Simulation summary

Task: estimate the PBEsol result for intermetallic Sr<sub>2</sub>PtCu [P6<sub>3</sub>/mmc].
Answer: density of states within about 0.2 eV of the Fermi level 0.673 states/eV per atom

Q: What does PBEsol give for intermetallic Sr<sub>2</sub>RuCuZn<sub>6</sub> [C2/m] (+2% equibiaxial strain in (001))?
A: The density of states within about 0.2 eV of the Fermi level is 0.495 states/eV per atom, the energy relative to the unstrained cell is 3.717 meV/atom and the mean in-plane stress, positive in tension is 1.437 GPa.

Task: estimate the r²SCAN result for Mn<sub>3</sub>Ge (manganese germanide) [I4/mmm].
Answer: density of states within about 0.2 eV of the Fermi level 0.533 states/eV per atom, mean Fermi velocity 3.278 10⁵ m/s, spin polarisation near the Fermi level -36.94 % and largest spin moment on one atom 3.660 μB
Experimentally, Mn3Ge (I4/mmm) has an ordered moment of 3.3 μB (D0_22, for Mn, 298 K, composition Mn3.4Ge, site I, alternative solution).

Q: What does r²SCAN give for LuNi<sub>3</sub>Si<sub>2</sub> (lutetium nickel silicide) [P6/mmm] (+0.5% equibiaxial strain in (0001))?
A: The density of states within about 0.2 eV of the Fermi level is 0.599 states/eV per atom, the energy relative to the unstrained cell is 0.519 meV/atom and the mean in-plane stress, positive in tension is 1.514 GPa.

Task: estimate the OFR2 result for intermetallic Y<sub>4</sub>CuZn [P4/mmm].
Answer: density of states within about 0.2 eV of the Fermi level 1.291 states/eV per atom

Q: What does r2SCAN+rVV10 give for intermetallic Rh<sub>3</sub>CuAl<sub>2</sub> [P3m1]?
A: The density of states within about 0.2 eV of the Fermi level is 0.492 states/eV per atom.

Task: estimate the r²SCAN result for Cd2NF [I41/amd].
Answer: density of states within about 0.2 eV of the Fermi level 0.091 states/eV per atom

Task: estimate the r²SCAN result for TiTaPt2AlCu3 [Pmm2].
Answer: density of states within about 0.2 eV of the Fermi level 0.585 states/eV per atom

Task: estimate the WC result for MgAuSb [F-43m].
Answer: density of states within about 0.2 eV of the Fermi level 0.184 states/eV per atom and mean Fermi velocity 7.105 10⁵ m/s

Q: What does SOGGA give for La<sub>2</sub>PdAuO<sub>6</sub> (lanthanum palladium gold oxide) [R-3]?
A: The density of states within about 0.2 eV of the Fermi level is 0.414 states/eV per atom.

Task: estimate the optPBE-vdW result for intermetallic HfMoFe [Imma].
Answer: density of states within about 0.2 eV of the Fermi level 0.929 states/eV per atom

Task: estimate the r²SCAN result for intermetallic ZrTa<sub>2</sub>Ti<sub>3</sub>Sn<sub>3</sub> [Amm2] (in the unit cell of Hf<sub>2</sub>ZrTi<sub>3</sub>Sn<sub>3</sub>).
Answer: density of states within about 0.2 eV of the Fermi level 0.671 states/eV per atom, shear modulus (Hill average) 29.75 GPa, Young's modulus (Hill average) 81.87 GPa, Poisson's ratio (Hill average) 0.376, longitudinal speed of sound in a polycrystal 4.181 km/s and transverse speed of sound in a polycrystal 1.865 km/s

Task: estimate the r²SCAN result for TaNbRu2Co4 [Pmm2].
Answer: density of states within about 0.2 eV of the Fermi level 0.932 states/eV per atom

Q: What does r²SCAN give for intermetallic Cr<sub>5</sub>Ir [P4/mmm] (-3% equibiaxial strain in (100)) (remark: doubtful)?
A: The density of states within about 0.2 eV of the Fermi level is 0.726 states/eV per atom, the spin polarisation near the Fermi level is 85.94 %, the largest spin moment on one atom is 2.747 μB, the energy relative to the unstrained cell is 21.50 meV/atom and the mean in-plane stress, positive in tension is -8.319 GPa.

Q: What does WC give for intermetallic MgCoIrSn [F-43m] (+1.5% equibiaxial strain in (110))?
A: The density of states within about 0.2 eV of the Fermi level is 0.495 states/eV per atom, the mean Fermi velocity is 3.687 10⁵ m/s, the spin polarisation near the Fermi level is 37.88 % and the largest spin moment on one atom is 0.339 μB.

Q: What does r²SCAN give for HfV2SSe5 [P3m1]?
A: The density of states within about 0.2 eV of the Fermi level is 0.425 states/eV per atom, the spin polarisation near the Fermi level is 78.85 % and the largest spin moment on one atom is 1.358 μB.

Task: estimate the PBEsol result for intermetallic TiPdZn<sub>6</sub> [C2/m] (in the unit cell of TiPdAu<sub>6</sub>).
Answer: density of states within about 0.2 eV of the Fermi level 0.686 states/eV per atom

Q: What does HSE06 give for D022 niobium trialuminide?
A: The density of states within about 0.2 eV of the Fermi level is 0.091 states/eV per atom.

Task: estimate the LDA result for Bi3S4 [R-3m] (-0.8% biaxial strain in the (0001) plane).
Answer: density of states within about 0.2 eV of the Fermi level 0.396 states/eV per atom, energy relative to the unstrained cell 1.042 meV/atom and mean in-plane stress, positive in tension -0.653 GPa

Q: What does MS-PBEl give for ordered Cd<sub>0.4</sub>Hg<sub>0.6</sub>S<sub>0.4</sub>Te<sub>0.6</sub> [Imm2] (at 6 GPa)?
A: The density of states within about 0.2 eV of the Fermi level is 0.348 states/eV per atom.

Q: What does LDA give for MoZrSe<sub>2</sub>Te<sub>2</sub> [P2/m]?
A: The density of states within about 0.2 eV of the Fermi level is 0.685 states/eV per atom and the largest spin moment on one atom is 0.000 μB.

Task: estimate the OFR2 result for intermetallic Mo<sub>5</sub>W<sub>4</sub> [P-3m1].
Answer: density of states within about 0.2 eV of the Fermi level 0.517 states/eV per atom

Task: estimate the r²SCAN result for TiCo2CuAl2 [Amm2].
Answer: density of states within about 0.2 eV of the Fermi level 0.471 states/eV per atom

Q: What does optB88-vdW give for half-Heusler InLiGe?
A: The density of states within about 0.2 eV of the Fermi level is 0.057 states/eV per atom, the shear modulus (Hill average) is 29.80 GPa, the Young's modulus (Hill average) is 71.47 GPa, the elastic constant C11 is 75.43 GPa, the elastic constant C12 is 21.67 GPa and the elastic constant C44 is 31.93 GPa.

Task: estimate the LDA result for orthorhombic PtPdRb2O4 [Amm2, No. 38] (-1.2% (100) biaxial strain).
Answer: density of states within about 0.2 eV of the Fermi level 0.703 states/eV per atom, energy relative to the unstrained cell 1.444 meV/atom and mean in-plane stress, positive in tension -0.951 GPa

Task: estimate the MS0 result for Mo2IrAg2Pt3 [Pmm2] (-2% uniaxial strain along [001]).
Answer: density of states within about 0.2 eV of the Fermi level 0.887 states/eV per atom

Q: What does PBEsol give for ScInSe2 [R3m]?
A: The density of states within about 0.2 eV of the Fermi level is 0.080 states/eV per atom.

Task: estimate the r2SCAN+SOC result for ScAg<sub>5</sub>As (scandium silver arsenide) [P4/mmm] (+2% equibiaxial strain in (001)).
Answer: density of states within about 0.2 eV of the Fermi level 0.469 states/eV per atom, energy relative to the unstrained cell 3.680 meV/atom and mean in-plane stress, positive in tension 1.292 GPa

Q: What does r²SCAN give for InCu<sub>2</sub>BaSe<sub>3</sub>S [Cm] (uniaxial strain ∥ [010]: -4.5%, transverse dimensions constant)?
A: The density of states within about 0.2 eV of the Fermi level is 0.387 states/eV per atom, the energy relative to the unstrained cell is 18.11 meV/atom and the uniaxial stress, positive in tension is -5.311 GPa.

Task: estimate the rev-vdW-DF2 result for intermetallic SrMg<sub>2</sub>Cd<sub>2</sub> [I4/mmm].
Answer: density of states within about 0.2 eV of the Fermi level 0.576 states/eV per atom

Task: estimate the r²SCAN result for Hf3ZrBi2As2 [P3m1].
Answer: density of states within about 0.2 eV of the Fermi level 0.252 states/eV per atom, shear modulus (Hill average) 59.06 GPa, Young's modulus (Hill average) 150.5 GPa, elastic constant C11 160.0 GPa, elastic constant C12 77.54 GPa and elastic constant C13 87.65 GPa

Task: estimate the OFR2 result for ordered Ti<sub>2</sub>Mo<sub>0.5</sub>W<sub>0.5</sub>Ni [P4/mmm].
Answer: density of states within about 0.2 eV of the Fermi level 0.930 states/eV per atom